orthorhombic BaSrAuGe₃ (Fmmm, #69); DFT (r2SCAN); electrons per atom (filled shells, Ba 5p) 6.0; band centre from the Fermi level (filled shells, Ba 5p) -13.60 eV; electrons per atom (filled shells, Au 5d) 9.7; band centre from the Fermi level (filled shells, Au 5d) -5.07 eV; electrons per atom (filled shells, Ge 4s) 1.5; band centre from the Fermi level (filled shells, Ge 4s) -8.72 eV
GdScO2 (R-3m); hybrid DFT (HSE06); theoretical band gap 0.59 eV